Computed values

Ag2 Au2 Cu1 (space group I4mm, #107)
functional: vdW-DF3-opt1
remark: doubtful
density of electronic states g(E) within roughly 0.2 eV on either side of the Fermi level: 0.257 states/eV per atom

Cu1 Hf5 Mn4 (space group P4/mmm, #123)
functional: WC
density of electronic states g(E) within roughly 0.2 eV on either side of the Fermi level: 1.067 states/eV per atom
spin polarization near the Fermi level: -31.47 %
largest local magnetic moment (spin contribution): 0.818 μ_B

Bi1 In1 (space group P4/mmm, #123), at 4 GPa
functional: TASK
density of electronic states g(E) within roughly 0.2 eV on either side of the Fermi level: 0.478 states/eV per atom

ordered Fe3Ga0.5In0.5 (space group P4/mmm, #123)
functional: HSE12s
remark: doubtful: it relaxed to a cell whose proportions differ from the given one's by over 8%
density of electronic states g(E) within roughly 0.2 eV on either side of the Fermi level: 0.418 states/eV per atom
spin polarization near the Fermi level: -38.35 %
largest local magnetic moment (spin contribution): 3.311 μ_B

P1 Zn1 Zr3 (space group Cmcm, #63)
functional: optB86b-vdW
density of electronic states g(E) within roughly 0.2 eV on either side of the Fermi level: 0.759 states/eV per atom

Cu3 Ru2 Y1 (space group P6/mmm, #191)
functional: DFT-PBEsol
density of electronic states g(E) within roughly 0.2 eV on either side of the Fermi level: 0.860 states/eV per atom
G_Hill: 63.88 GPa
aggregate Young's modulus Y (VRH): 169.6 GPa
second-order elastic constant C11: 234.5 GPa
second-order elastic constant C12: 139.5 GPa
second-order elastic constant C13: 104.0 GPa

A15 Cr3Rh
functional: r²SCAN+SOC
density of electronic states g(E) within roughly 0.2 eV on either side of the Fermi level: 1.487 states/eV per atom

Mo2IrCo5 (space group Amm2)
functional: DFT (LDA)
density of electronic states g(E) within roughly 0.2 eV on either side of the Fermi level: 1.018 states/eV per atom
spin polarization near the Fermi level: 3.91 %
largest local magnetic moment (spin contribution): 0.337 μ_B

Cd4 Co1 (space group Ibam, #72)
functional: DFT-r2SCAN
density of electronic states g(E) within roughly 0.2 eV on either side of the Fermi level: 0.529 states/eV per atom
spin polarization near the Fermi level: -44.18 %
largest local magnetic moment (spin contribution): 1.644 μ_B

Ni2 Sc1 Ti1 (space group P4/mmm, #123)
functional: DFT (LDA)
density of electronic states g(E) within roughly 0.2 eV on either side of the Fermi level: 1.041 states/eV per atom
average Fermi velocity: 3.166 10⁵ m/s

Al5N3PAs (space group Imm2)
functional: PBEsol+D3(BJ)
density of electronic states g(E) within roughly 0.2 eV on either side of the Fermi level: 0.048 states/eV per atom

Hf2 Ir1 Mn3 Ti2 (space group Pmmm, #47), +0.8% biaxial strain in the (100) plane
functional: DFT-PBEsol
density of electronic states g(E) within roughly 0.2 eV on either side of the Fermi level: 0.798 states/eV per atom
spin polarization near the Fermi level: -41.91 %
largest local magnetic moment (spin contribution): 0.594 μ_B
energy relative to the unstrained structure: 2.095 meV/atom
mean in-plane stress σ∥ (positive = tensile): 2.831 GPa